| Formula | Space group | System | Method | Remark | Ionization energy [eV] |
|---|---|---|---|---|---|
| Tl<sub>2</sub>Se<sub>5</sub> | - | (010)-cut slab, with a thickness of about 12 Å | r2SCAN | - | 4.81 |
| K<sub>5</sub>AuP<sub>2</sub> | R-3m, rhombohedral | (11-20) slab, 13.9-Å-thick slab | HISS+SOC | - | 2.57 |
| MgSn3O4 | - | sheet | SCAN+rVV10 | - | 5.28 |
| Sc3NO3 | P21/m | (010) surface, 6.3 Å film | HSE12 | - | 5.89 |
| CaHgBr<sub>2</sub> | R-3m, rhombohedral | (11-20) slab, 10.4-Å-thick slab | HISS | - | 5.83 |
| CaNi2O5 | Pmmn | (100) surface, 7.2 Å film | r2SCAN | - | 5.18 |
| AgGaS<sub>2</sub> | Pmn2<sub>1</sub>, orthorhombic | (100) slab, 7.8-Å-thick slab | HSE06 | - | 6.39 |
| ordered CdSe<sub>0.75</sub>Te<sub>0.25</sub> | R3m, rhombohedral | (11-20) slab, 10.9-Å-thick slab | PBEsol | - | 5.49 |
| K<sub>2</sub>LaReN<sub>4</sub> | I-4, tetragonal | (100) slab, 6.1-Å-thick slab | r2SCAN | - | 2.76 |
| KAuSe | Cmcm | (010) surface, 12.2 Å film | HSEsol | - | 4.94 |
| Ag<sub>2</sub>MnCr<sub>2</sub>S<sub>6</sub> | C2/m, monoclinic | (010) slab, 15.4-Å-thick slab | r2SCAN+rVV10 | - | 5.49 |
| NaLaTiO<sub>4</sub> | P4/nmm, tetragonal | (100) slab, 5.6-Å-thick slab | AM05 | - | 4.25 |
| alpha-UO3 | P-3m1 | (10-10) surface, 16.3 Å film | r2SCAN | - | 7.65 |
| Cs2NH5 | Cm | (010) surface, 8.8 Å film | HSE06 | - | 3.79 |
| Hg<sub>3</sub>SeTe<sub>2</sub> | Imm2, orthorhombic | (010) slab, 6.8-Å-thick slab | r2SCAN | - | 5.22 |
| Ga3Al2As2Sb3 | I-4m2 | (100) surface, 8.4 Å film | r2SCAN | doubtful: the cells may differ in a second way, such as a distortion that only some of them made, so their differences needn't come from the stated change | 4.92 |
| Ba<sub>4</sub>SbBiO | I4mm, tetragonal | (100) slab, 5.2-Å-thick slab | r2SCAN | - | 2.27 |
| Cd<sub>2</sub>SnGeAs<sub>4</sub> | I-4, tetragonal | (100) slab, 15.1-Å-thick slab | EV93 | - | 4.40 |
| Sn3GeS4Se4 | Pm | sheet, 2 layers | HSEsol | - | 6.47 |
| HgIn<sub>4</sub>As<sub>4</sub>Se | R3m, rhombohedral | (11-20) slab, 6.5-Å-thick slab | PBEsol | - | 5.01 |
| Sb<sub>2</sub>SeTe<sub>2</sub> | P-1, triclinic | 2D slab, 1L | rev-vdW-DF2 | - | 5.30 |
| NbSe<sub>2</sub>Br<sub>2</sub> | C2/m, monoclinic | 2D slab, 1L | LDA | - | 5.40 |
| MgAg<sub>2</sub>GeS<sub>4</sub> | I-4, tetragonal | (100) slab, 5.6-Å-thick slab | PBEsol | - | 5.67 |
| ordered InSe<sub>0.5</sub>S<sub>0.5</sub> | P6<sub>3</sub>mc, hexagonal | 2D slab, number of layers: 2 | HSE06+D3 | - | 6.34 |